Computed values

Task: estimate the r2SCAN meta-GGA result for Ta8WN15 in C2/m (NSP calculation).
Answer: ρ 10.02 g/cm^3 and cohesive energy Ec 7.14 eV atom⁻¹

Q: What does r2SCAN meta-GGA give for MgGaAl2 in P4/mmm?
A: The ρ is 3.58 g/cm^3, the E_hull (compound itself excluded from the hull) is 85 meV/atom, the cohesive energy Ec is 2.94 eV atom⁻¹ and the N(EF) is 0.31 per eV per atom.

Task: estimate the r2SCAN meta-GGA result for ZnTi3N2 in P63/mmc.
Answer: ρ 5.53 g/cm^3, E_hull (compound itself excluded from the hull) 43 meV/atom, cohesive energy Ec 5.58 eV atom⁻¹ and N(EF) 0.38 per eV per atom

Experiment gives Ag2CrO4 (Pnma) a density of 5.625 g/cm³ (orthorhombic).
Task: estimate the r2SCAN meta-GGA result for orthorhombic Ag2CrO4.
Answer: ρ 5.74 g/cm^3, E_hull (compound itself excluded from the hull) -54 meV/atom and cohesive energy Ec 4.11 eV atom⁻¹

Q: What does r2SCAN meta-GGA give for BaAc4NiS4 in Cmcm?
A: The ρ is 7.05 g/cm^3, the E_hull (compound itself excluded from the hull) is 44 meV/atom, the cohesive energy Ec is 5.13 eV atom⁻¹ and the N(EF) is 0.55 per eV per atom.

Q: What does r2SCAN meta-GGA give for Tl3VO4 in P63?
A: The ρ is 7.03 g/cm^3, the E_hull (compound itself excluded from the hull) is -42 meV/atom and the cohesive energy Ec is 4.47 eV atom⁻¹.

Q: What does r2SCAN meta-GGA give for MgScTa2N4 in P-3m1?
A: The ρ is 9.58 g/cm^3, the E_hull (compound itself excluded from the hull) is 30 meV/atom and the N(EF) is 0.29 per eV per atom.

Q: What does r2SCAN+rVV10 give for Hg6InAs3Se12 in R3m?
A: The ρ is 5.96 g/cm^3 and the cohesive energy Ec is 2.39 eV atom⁻¹.

Task: estimate the r2SCAN+rVV10 result for marcasite-type OsTe2.
Answer: ρ 10.73 g/cm^3, E_hull (compound itself excluded from the hull) -153 meV/atom and cohesive energy Ec 4.69 eV atom⁻¹

Task: estimate the DFT (PBEsol) result for ThCoGaH2 in P63/mmc.
Answer: ρ 9.81 g/cm^3 and N(EF) 0.90 per eV per atom

Task: estimate the r2SCAN meta-GGA result for Hf3Os4Ga in Im-3m.
Answer: ρ 17.49 g/cm^3, E_hull (compound itself excluded from the hull) 62 meV/atom, cohesive energy Ec 7.37 eV atom⁻¹ and N(EF) 0.37 per eV per atom

Q: What does HSEsol give for SrCu15ZnGa8Al7Te32 in P1?
A: The ρ is 5.67 g/cm^3 and the E_hull (compound itself excluded from the hull) is 33 meV/atom.